bare Si0.5Ge0.5(100), with buckled dimers (p(2×2)), SiH3Cl adsorbed, 1.22 nm² cell / transition-state theory on rev-vdW-DF2//r2SCAN+rVV10 (remark: not checked against measurements; one random arrangement of the alloy) / Arrhenius activation energy of molecular desorption at 250 °C: 0.31 eV / log10(k_des/s⁻¹) for molecular desorption at 150 °C: 11.5 / log10(k_des/s⁻¹) for molecular desorption at 250 °C: 12.2 / log10(k_des/s⁻¹) for molecular desorption at 350 °C: 12.7 / log10(k_des/s⁻¹) for molecular desorption at 450 °C: 13.0